Simulation summary

CuPt-ordered In2PAs (R3m), -1.5% biaxial strain in the (0001) plane / DFT-PBE (remark: without LO-TO splitting) / highest optical phonon frequency at Γ 296 cm⁻¹
moly disulfide, two-dimensional structure, both in-plane lattice constants changed by +1% / DFT-PBEsol (remark: without LO-TO splitting) / highest optical phonon frequency at Γ 468 cm⁻¹